{"compound": "AgAlCu2", "space_group": "P4mm, No. 99", "system": "neutral missing copper atom (9-fold site), 32-atom supercell, referenced to the pure elements", "method": "DFT-r2SCAN", "E_form [eV]": 0.70}
{"compound": "BaCu2InS4", "space_group": "I-42m", "system": "neutral In-on-Ba antisite, 32-atom cell, from the pure elements", "method": "DFT-PBEsol", "E_form [eV]": 4.09}
{"compound": "NbRu6Ti5", "space_group": "Immm, No. 71", "system": "neutral titanium on the ruthenium site (next to 1 Nb and 7 Ti), 24-atom supercell, referenced to the pure elements", "method": "DFT-HSE06", "remark": "doubtful: it includes the strain energy of another functional's geometry", "E_form [eV]": 2.05}
{"compound": "As4BGa4Sb", "space_group": "R3m, No. 160", "system": "neutral antimony on the arsenic site (site 3 of 4), 40-atom supercell, referenced to the pure elements", "method": "r2SCAN+D3(BJ)", "E_form [eV]": 0.84}
{"compound": "iron monoaluminide", "space_group": "Imma, No. 74", "system": "neutral missing aluminum atom, in the iron-rich limit, using a cell of 36 atoms", "method": "SOGGA11", "remark": "doubtful: it includes the strain energy of another functional's geometry", "E_form [eV]": 1.11}
{"compound": "Al3Cu2NiSc2Zr", "space_group": "Amm2, No. 38", "system": "neutral scandium on the copper site, 36-atom supercell, referenced to the pure elements", "method": "DFT-PBEsol", "E_form [eV]": 2.44}
{"compound": "Al2N4ScY", "space_group": "P2/m, No. 10", "system": "neutral aluminum on the yttrium site, 32-atom supercell, referenced to the pure elements", "method": "rSCAN", "remark": "doubtful: it includes the strain energy of another functional's geometry", "E_form [eV]": 0.78}
{"compound": "Al8CoLa2", "space_group": "P4/mmm, No. 123", "system": "neutral aluminum on the lanthanum site, 33-atom supercell, referenced to the pure elements", "method": "PET-OMat-S (machine-learned potential)", "E_form [eV]": 2.29}
{"compound": "Mg2Pd4SnY", "space_group": "R-3m, No. 166", "system": "neutral missing yttrium atom, 32-atom supercell, referenced to the pure elements", "method": "DFT-PBEsol", "E_form [eV]": 3.11}
{"compound": "LaRh2Zn3", "space_group": "P6/mmm, No. 191", "system": "neutral lanthanum on the rhodium site, 36-atom supercell, referenced to the pure elements", "method": "r2SCAN+SOC", "remark": "doubtful: it includes the strain energy of another functional's geometry", "E_form [eV]": 2.25}
{"compound": "Pd3Te10Zr2", "space_group": "P-1, No. 2", "system": "neutral missing tellurium atom (site 3 of 5), 30-atom supercell, referenced to the pure elements", "method": "rVV10", "E_form [eV]": 0.23}
{"compound": "BaYCo4P4", "space_group": "P4/mmm", "system": "neutral N interstitial, 40-atom cell, from the pure elements", "method": "DFT-PBEsol", "E_form [eV]": -0.21}
{"compound": "Ca2PdZn7", "space_group": "P-4m2", "system": "neutral Zn vacancy (site 5 of 5), 30-atom cell, from the pure elements", "method": "DFT-HSE06", "remark": "doubtful: it includes the strain energy of another functional's geometry", "E_form [eV]": 0.54}
{"compound": "Hf2PtSe3Te3", "system": "neutral Te vacancy (site 1 of 3) in a sheet, 27-atom cell, from the pure elements", "method": "DFT-r2SCAN", "E_form [eV]": 1.09}
{"compound": "O5PTa", "space_group": "P4/nmm, No. 129", "system": "neutral oxygen self-interstitial, 28-atom supercell, referenced to the pure elements", "method": "MACE-MPA-0 (machine-learned potential)", "E_form [eV]": 1.53}
{"compound": "Cu5NiPt2", "space_group": "Pbam, No. 55", "system": "neutral copper on the platinum site, 32-atom supercell, referenced to the pure elements", "method": "MACE-MPA-0 (machine-learned potential)", "E_form [eV]": 0.44}
{"compound": "Ag2LaSn2", "space_group": "I4/mmm, No. 139", "system": "neutral tin on the silver site, 25-atom supercell, referenced to the pure elements", "method": "DFT-r2SCAN", "E_form [eV]": 1.20}
{"compound": "Nb2SSe3", "space_group": "P-6m2", "system": "neutral S vacancy, 36-atom cell, from the pure elements", "method": "PET-OMat-S (machine-learned potential)", "remark": "doubtful: it includes the strain energy of another functional's geometry", "E_form [eV]": 2.52}
{"compound": "As3B2In2P", "space_group": "Cm, No. 8", "system": "neutral missing boron atom (site 1 of 2), 32-atom supercell, referenced to the pure elements", "method": "vdW-DF-cx", "remark": "doubtful: it includes the strain energy of another functional's geometry", "E_form [eV]": -1.52}
{"compound": "MnMoVW", "space_group": "F-43m, No. 216", "system": "neutral tungsten on the manganese site, 32-atom supercell, referenced to the pure elements", "method": "DFT-PBEsol", "remark": "doubtful: the cells may be in different spin or electronic states, so their differences needn't come from the stated change", "E_form [eV]": 0.25}
{"compound": "ζ-vanadium pentoxide", "system": "neutral missing oxygen atom (site 7 of 8), in the oxygen-rich limit, using a cell of 42 atoms", "method": "DFT-r2SCAN", "E_form [eV]": 1.82}
{"compound": "C4NbTaTi2", "space_group": "Pmmm, No. 47", "system": "neutral missing niobium atom, 32-atom supercell, referenced to the pure elements", "method": "DFT-HSE06", "remark": "doubtful: it includes the strain energy of another functional's geometry", "E_form [eV]": 7.09}
{"compound": "Al8P7As", "space_group": "Amm2", "system": "neutral As interstitial, 32-atom cell, from the pure elements", "method": "MACE-MPA-0+D3(BJ) (machine-learned potential)", "E_form [eV]": 3.41}
{"compound": "PdNb2S2Se4", "space_group": "C2/m", "system": "neutral S-on-Se antisite (next to 2 Nb and 1 Pd), 27-atom cell, from the pure elements", "method": "SevenNet-l3i5 (machine-learned potential)", "remark": "doubtful: it includes the strain energy of another functional's geometry", "E_form [eV]": -0.14}
{"compound": "Ga3In4Sb7", "space_group": "Imm2, No. 44", "system": "neutral missing gallium atom (site 3 of 3), 28-atom supercell, referenced to the pure elements", "method": "r2SCAN+D4", "remark": "doubtful: it includes the strain energy of another functional's geometry", "E_form [eV]": 2.58}
{"compound": "Co8NiZr3", "space_group": "Cm, No. 8", "system": "neutral zirconium on the cobalt site (site 1 of 4), 36-atom supercell, referenced to the pure elements", "method": "DFT-PBEsol", "remark": "doubtful: it relaxed to a cell whose proportions differ from the given one's by over 8%", "E_form [eV]": 0.62}
{"compound": "GaAl5N3As3", "space_group": "P1", "system": "neutral Al vacancy (next to 5 As), 24-atom cell, from the pure elements", "method": "DFT-PBEsol", "E_form [eV]": 0.20}
{"compound": "CuRh2Zr", "space_group": "P4/mmm, No. 123", "system": "neutral missing rhodium atom, 32-atom supercell, referenced to the pure elements", "method": "SOGGA", "remark": "doubtful: it includes the strain energy of another functional's geometry", "E_form [eV]": 2.02}
{"compound": "CaMgSn6", "space_group": "P4/mmm, No. 123", "system": "neutral missing calcium atom, 32-atom supercell, referenced to the pure elements", "method": "DFT-r2SCAN", "E_form [eV]": 1.93}
{"compound": "C2Hf3N3Ti2", "space_group": "R-3m, No. 166", "system": "neutral titanium on the hafnium site (next to 6 N), 40-atom supercell, referenced to the pure elements", "method": "GAM", "remark": "doubtful: it includes the strain energy of another functional's geometry", "E_form [eV]": 0.02}
{"compound": "CdCu4Yb", "space_group": "F-43m, No. 216", "system": "neutral missing cadmium atom, 24-atom supercell, referenced to the pure elements", "method": "DFT-HSE06", "remark": "doubtful: it includes the strain energy of another functional's geometry", "E_form [eV]": 1.14}
{"compound": "Zr2S3", "space_group": "P-31c", "system": "neutral Xe interstitial, 40-atom cell, S-rich", "method": "DFT-HSE06", "remark": "doubtful: it includes the strain energy of another functional's geometry", "E_form [eV]": 5.60}